Calculated properties

1. Ga2AlN2As in P3m1: MACE-MPA-0 (machine-learned potential) elastic constant C44 41.02 GPa, Poisson's ratio (Hill average) 0.319, Vickers hardness (empirical estimate) 6.731 GPa, longitudinal speed of sound in a polycrystal 5.715 km/s, transverse speed of sound in a polycrystal 2.949 km/s, elastic Debye temperature 402.7 K
2. TaNbMo4 in P-3m1: DFT-r2SCAN volume 16.3 Å³/atom